1. RhTi2Se6 (C2/m): r²SCAN+rVV10 K_0 38 GPa